We ran r2SCAN on TaGa2Co (F222) (remark: doubtful: the cell and its end members may not have kept one structure) and found that its alloy formation enthalpy from the I4/mmm parent compounds TaCo3 and TaGa3 is 127.0 meV/atom.